First-principles data

Q: What does r²SCAN give for MgIr2In2 in Immm?
A: The colour CIELAB (L*) is 76, the colour CIELAB (a*) is 0.00, the colour CIELAB (b*) is 4 and the colour CIELAB (C*) is 4.

Task: estimate the r²SCAN result for TiCu₆Zn in C2/m.
Answer: colour CIELAB (L*) 82, colour CIELAB (a*) 0.00, colour CIELAB (b*) -2 and colour CIELAB (C*) 2

Task: estimate the r²SCAN result for Pt₂ZrGe in Cmcm.
Answer: colour CIELAB (L*) 78, colour CIELAB (a*) -2, colour CIELAB (b*) 2 and colour CIELAB (C*) 3

Task: estimate the r2SCAN+rVV10 result for CaAgBi₂ in P4/mmm.
Answer: colour CIELAB (L*) 84, colour CIELAB (a*) 3, colour CIELAB (b*) 8 and colour CIELAB (C*) 9

Q: What does r²SCAN give for Ti₂Co₃Ge in P6₃/mmc?
A: The colour CIELAB (L*) is 81, the colour CIELAB (a*) is 0.00, the colour CIELAB (b*) is -2 and the colour CIELAB (C*) is 2.

Task: estimate the r²SCAN result for face-centered cubic thulium.
Answer: colour CIELAB (L*) 77, colour CIELAB (a*) 0.00, colour CIELAB (b*) -2 and colour CIELAB (C*) 2

Q: What does r²SCAN give for Mg₂NiSn in P6₃/mmc?
A: The colour CIELAB (L*) is 79, the colour CIELAB (a*) is 2, the colour CIELAB (b*) is -5 and the colour CIELAB (C*) is 6.

Q: What does r²SCAN give for AcNi₃Cu₂ in P6/mmm?
A: The colour CIELAB (L*) is 80, the colour CIELAB (a*) is -2, the colour CIELAB (b*) is 4 and the colour CIELAB (C*) is 4.

Q: What does r²SCAN give for LaAuPb in P6₃/mmc?
A: The colour CIELAB (L*) is 76, the colour CIELAB (a*) is -1, the colour CIELAB (b*) is 7 and the colour CIELAB (C*) is 7.

Q: What does r²SCAN give for Ca₂NiRh₃Ga₄ in P4̄m2?
A: The colour CIELAB (L*) is 82, the colour CIELAB (a*) is 2, the colour CIELAB (b*) is 6 and the colour CIELAB (C*) is 6.

Q: What does r²SCAN give for Y₄Pd₁₅In in P4/mmm?
A: The colour CIELAB (L*) is 77, the colour CIELAB (a*) is -1, the colour CIELAB (b*) is -6 and the colour CIELAB (C*) is 6.

Q: What does r²SCAN give for Y₄MgRuCu₂ in R3̄m?
A: The colour CIELAB (L*) is 75, the colour CIELAB (a*) is 1, the colour CIELAB (b*) is 1 and the colour CIELAB (C*) is 2.

Q: What does r²SCAN give for Pt₄Cu₁₅Au in P4/mmm?
A: The colour CIELAB (L*) is 84, the colour CIELAB (a*) is 2, the colour CIELAB (b*) is 5 and the colour CIELAB (C*) is 5.

Task: estimate the r²SCAN result for LaNi₂GaSi in P4/nmm.
Answer: colour CIELAB (L*) 76, colour CIELAB (a*) 0.00, colour CIELAB (b*) 8 and colour CIELAB (C*) 8

Q: What does r2SCAN+rVV10 give for RbSrSnSe3 in Cmcm?
A: The colour CIELAB (L*) is 45, the colour CIELAB (a*) is 1, the colour CIELAB (b*) is -5 and the colour CIELAB (C*) is 5.

Q: What does r²SCAN give for SrScZrPt₂ in I4̄m2?
A: The colour CIELAB (L*) is 74, the colour CIELAB (a*) is -5, the colour CIELAB (b*) is 10 and the colour CIELAB (C*) is 12.

Task: estimate the r²SCAN result for La₂Pd₂Pt₆Sb in Amm2.
Answer: colour CIELAB (L*) 79, colour CIELAB (a*) 2, colour CIELAB (b*) 3 and colour CIELAB (C*) 4

Task: estimate the r²SCAN result for Ca₂RuGa₂ in Immm.
Answer: colour CIELAB (L*) 77, colour CIELAB (a*) 2, colour CIELAB (b*) 1 and colour CIELAB (C*) 2

Q: What does r²SCAN give for Hf₄NbRu₅ in P4/mmm?
A: The colour CIELAB (L*) is 77, the colour CIELAB (a*) is 0.00, the colour CIELAB (b*) is 2 and the colour CIELAB (C*) is 2.

Task: estimate the r²SCAN result for Y6PtAs2Se3 in C2/m.
Answer: colour CIELAB (L*) 55, colour CIELAB (a*) 2, colour CIELAB (b*) -6 and colour CIELAB (C*) 7

Q: What does r2SCAN+rVV10 give for SbSe in C2/m?
A: The colour CIELAB (L*) is 71, the colour CIELAB (a*) is 0.00, the colour CIELAB (b*) is -3 and the colour CIELAB (C*) is 3.

Task: estimate the r²SCAN result for BaPtIn₆ in P4/mmm.
Answer: colour CIELAB (L*) 82, colour CIELAB (a*) -1, colour CIELAB (b*) -2 and colour CIELAB (C*) 2

Task: estimate the r²SCAN result for YHfTiIr2 in I-4m2.
Answer: colour CIELAB (L*) 73, colour CIELAB (a*) 6, colour CIELAB (b*) 3 and colour CIELAB (C*) 7

Task: estimate the r²SCAN result for Mo3Al8 in C2/m.
Answer: colour CIELAB (L*) 76, colour CIELAB (a*) 0.00, colour CIELAB (b*) -2 and colour CIELAB (C*) 2